When KNaLi2Se2 [P4mm] is calculated with HSE06, the calculated energy band gap is 3.14 eV.
We ran DSH on cubic Rb3TeF [Pm-3m] and found that its calculated energy band gap is 3.99 eV.
We ran PBE0 on marcasite-type ruthenium diarsenide (+1% strain applied along the [001] axis) (remark: doubtful: the k-points may have missed a band edge, or a crossing of bands) and found that its calculated energy band gap is 1.82 eV. Experimentally, unstrained RuAs2 (Pnnm) has an optical gap of 0.8 eV (powder, 295 K, approximate, diffuse reflectance).
When tetragonal Ca2AuAg [P4/mmm] is calculated with HSE06, the calculated energy band gap is 0.00 eV.
We ran HSE12 on orthorhombic Ti6N [Cmmm] and found that its calculated energy band gap is 0.00 eV.
We ran HSE06+D3 on rhombohedral tellurium disulfide [R-3m] (+2.4% strain applied along the [11-20] axis) and found that its calculated energy band gap is 0.56 eV.
We ran HSE06 on tetragonal LaPtGe2Si [I4mm] (at the lattice parameters of LaNiGe2Si) and found that its calculated energy band gap is 0.00 eV.
When trigonal InGa5As5Sb [P3m1] is calculated with HISS, the calculated energy band gap is 0.69 eV.
We ran LDA on Ti2CuSn [P4/mmm] and found that its calculated energy band gap is 0.00 eV.
We ran LDA on trigonal NaSrScF6 [P312] and found that its calculated energy band gap is 7.11 eV.
When cubic BaSrCuAg [F-43m] (at the lattice parameters of BaSrPdAg) is calculated with HISS, the calculated energy band gap is 0.00 eV.
We ran HSE06 on orthorhombic ordered Mg0.75Cd0.25O [Pmmm] (-0.75% strain applied along the [100] axis) and found that its calculated energy band gap is 3.50 eV.